Simulation summary

Task: estimate the PET-OMAD-S (machine-learned potential) result for MgCdZn2S4 (P-42m, no. 111) (ε_biax = +2% in the (001) plane, all other strains zero).
Answer: elastic strain energy 7.118 meV/atom and average of the two in-plane principal stresses (tension taken as positive) 2.568 GPa